First-principles data

r2SCAN+rVV10 predicts that a Ge dangling bond (backed by three Ge) near the interface of GeO2 on Ge(001) (1.5 Å into the Ge from interface 2, total charge 0, reaction: Ge• + H2O → Ge-OH + H) (remark: one path at one site in one model; the released atom ends up bonded, not free; an end point may not be fully relaxed; the path dips below its end; not checked against measurements) has a final-state energy on the reaction path, measured from the unreacted neutral dangling bond and isolated H2O of 0.73 eV.